vdW-DF3-opt1 predicts that the (100) surface of Zr2Te in C2/m (22.8 Å film) (remark: doubtful: it includes the strain energy of another functional's geometry) has a specific surface energy of 0.95 J/m^2.
LDA gives the (110) surface plane of TiCo2Sn in No. 123 (8.7 Å thick layer) (remark: doubtful) a WF of 4.34 eV.
MS-PBEl predicts that a substitutional Be impurity at the Al site (Be_Al) (site 1 of 3) in Ga5Al3As7Sb in No. 6 (on 1 of 6 sublattice sites) (remark: doubtful: it includes the strain energy of another functional's geometry) has an energy of substitution of 0.98 eV.
PET-MAD-S 1.6 (machine-learned potential) gives Be2Zn2TeS3 in No. 8 a polycrystalline shear wave velocity of 3.212 km/s and a Debye temperature from elastic wave velocities of 399.3 K.